formula; symmetry; case; theory; remark; result
C4H6ClLiN2; Pca21; holes; r2SCAN + SOC; -; "Seebeck coefficient α for a doping density of 1e+18/cm³ at 900 K 753 uV/K; Seebeck coefficient α for a doping density of 1e+19/cm³ at 900 K 554 uV/K; Seebeck coefficient α for a doping density of 1e+20/cm³ at 900 K 355 uV/K; Seebeck coefficient α for a doping density of 1e+21/cm³ at 900 K 145 uV/K"
InTe; R3m; holes; r2SCAN + SOC; The undoped crystal's own electrons and holes change the coefficient by 10 μV/K or more up to 10¹⁸ per cm³ at 900 K, and the second set's often at heavier doping and lower temperature too. Those values hang on the gap, and on giving electrons and holes the same relaxation time. r2SCAN usually makes a gap too narrow. HSE06 gives these bands a gap of 0.90 eV; "Seebeck coefficient α for a doping density of 1e+18/cm³ at 900 K 203 uV/K; Seebeck coefficient α for a doping density of 1e+19/cm³ at 900 K 307 uV/K; Seebeck coefficient α for a doping density of 1e+20/cm³ at 900 K 144 uV/K"
monoclinic Ba4 O1 Sn2; P2_1/m, monoclinic; electrons as charge carriers; HSE06 + SOC; -; "Seebeck coefficient α for a doping density of 1e+18/cm³ at 900 K -24 uV/K; Seebeck coefficient α for a doping density of 1e+19/cm³ at 900 K -27 uV/K; Seebeck coefficient α for a doping density of 1e+20/cm³ at 900 K -55 uV/K; Seebeck coefficient α for a doping density of 1e+21/cm³ at 900 K -77 uV/K"
Bi2WO6; C2/m; holes; r2SCAN + SOC; -; "Seebeck coefficient α for a doping density of 1e+18/cm³ at 900 K 774 uV/K; Seebeck coefficient α for a doping density of 1e+19/cm³ at 900 K 576 uV/K; Seebeck coefficient α for a doping density of 1e+20/cm³ at 900 K 377 uV/K; Seebeck coefficient α for a doping density of 1e+21/cm³ at 900 K 183 uV/K"
tetragonal As4 Mg1 Si2 Zn1; I-4, tetragonal; hole transport; HSE06 + SOC; -; "Seebeck coefficient α for a doping density of 1e+18/cm³ at 900 K 656 uV/K; Seebeck coefficient α for a doping density of 1e+19/cm³ at 900 K 459 uV/K; Seebeck coefficient α for a doping density of 1e+20/cm³ at 900 K 275 uV/K; Seebeck coefficient α for a doping density of 1e+21/cm³ at 900 K 130 uV/K"
cubic O7 Pt2 Sc2; Fd-3m, cubic; electrons as charge carriers; r2SCAN + SOC; -; "Seebeck coefficient α for a doping density of 1e+18/cm³ at 900 K -702 uV/K; Seebeck coefficient α for a doping density of 1e+19/cm³ at 900 K -503 uV/K; Seebeck coefficient α for a doping density of 1e+20/cm³ at 900 K -307 uV/K; Seebeck coefficient α for a doping density of 1e+21/cm³ at 900 K -128 uV/K"
cubic F6 Ge1 Sr1; Fm-3m, cubic; hole transport; r2SCAN + SOC; The holes are so heavy that they may hop rather than move in bands, which the calculation assumes; "Seebeck coefficient α for a doping density of 1e+18/cm³ at 900 K 918 uV/K; Seebeck coefficient α for a doping density of 1e+19/cm³ at 900 K 720 uV/K; Seebeck coefficient α for a doping density of 1e+20/cm³ at 900 K 521 uV/K; Seebeck coefficient α for a doping density of 1e+21/cm³ at 900 K 322 uV/K"
monoclinic SiAs; -; hole transport; r2SCAN + SOC; The undoped crystal's own electrons and holes change the coefficient by 10 μV/K or more up to 10¹⁸ per cm³ at 900 K, and the second set's often at heavier doping and lower temperature too. Those values hang on the gap, and on giving electrons and holes the same relaxation time. r2SCAN usually makes a gap too narrow. HSE06 gives these bands a gap of 1.51 eV; "Seebeck coefficient α for a doping density of 1e+18/cm³ at 900 K 611 uV/K; Seebeck coefficient α for a doping density of 1e+19/cm³ at 900 K 432 uV/K; Seebeck coefficient α for a doping density of 1e+20/cm³ at 900 K 233 uV/K; Seebeck coefficient α for a doping density of 1e+21/cm³ at 900 K 59 uV/K"
orthorhombic Bi1 Li1 Yb1; Pnma, orthorhombic; hole transport; r2SCAN + SOC; "The undoped crystal's own electrons and holes change the coefficient by 10 μV/K or more up to 10²¹ per cm³ at 300 K, up to 10²¹ at 600 K and up to 10²¹ at 900 K, and the second set's often at heavier doping and lower temperature too. Those values, of which some even have their sign reversed, hang on the overlap, and on giving electrons and holes the same relaxation time. r2SCAN can close a real gap; The holes are so heavy that they may hop rather than move in bands, which the calculation assumes"; "Seebeck coefficient α for a doping density of 1e+18/cm³ at 900 K -72 uV/K; Seebeck coefficient α for a doping density of 1e+19/cm³ at 900 K -72 uV/K; Seebeck coefficient α for a doping density of 1e+20/cm³ at 900 K -73 uV/K; Seebeck coefficient α for a doping density of 1e+21/cm³ at 900 K -80 uV/K"
monoclinic Cl1 Cu1 Se2; P2_1/c, monoclinic; hole transport; r2SCAN + SOC; The undoped crystal's own electrons and holes change the coefficient by 10 μV/K or more up to 10¹⁸ per cm³ at 600 K and up to 10¹⁹ at 900 K, and the second set's often at heavier doping and lower temperature too. Those values, of which some even have their sign reversed, hang on the gap, and on giving electrons and holes the same relaxation time. r2SCAN usually makes a gap too narrow. HSE06 gives these bands a gap of 1.52 eV; "Seebeck coefficient α for a doping density of 1e+18/cm³ at 900 K -165 uV/K; Seebeck coefficient α for a doping density of 1e+19/cm³ at 900 K 168 uV/K; Seebeck coefficient α for a doping density of 1e+20/cm³ at 900 K 379 uV/K; Seebeck coefficient α for a doping density of 1e+21/cm³ at 900 K 198 uV/K"
triclinic C4H18Cl6Hg3N2O2S2; P-1, triclinic; electrons as charge carriers; r2SCAN + SOC; -; "Seebeck coefficient α for a doping density of 1e+18/cm³ at 900 K -660 uV/K; Seebeck coefficient α for a doping density of 1e+19/cm³ at 900 K -462 uV/K; Seebeck coefficient α for a doping density of 1e+20/cm³ at 900 K -265 uV/K; Seebeck coefficient α for a doping density of 1e+21/cm³ at 900 K -71 uV/K"
hexagonal BaBr2; P-62m; electrons; r2SCAN + SOC; -; "Seebeck coefficient α for a doping density of 1e+18/cm³ at 900 K -566 uV/K; Seebeck coefficient α for a doping density of 1e+19/cm³ at 900 K -369 uV/K; Seebeck coefficient α for a doping density of 1e+20/cm³ at 900 K -183 uV/K"